Computed values

wurtzite AlN in P6$_3$mc, Ag$_\text{Al}$, charge 0, spin 1, about C1 symmetry, nucleus: Ag with 4 N at 2.12 to 2.17 Å, part of the defect, 2.17 Å from the atom with the most spin by PBEsol on HSE06 geometries (remark: transition-metal guests' couplings missed their lab check; the orbital term is left out, and may be large) -> axial ¹⁰⁷Ag hyperfine coupling b (A∥ = a + 2b) 5.74 MHz